First-principles data

orthorhombic BaCa2Sn [Cmcm, orthorhombic] by HISS -> V/N 41 Å³ per atom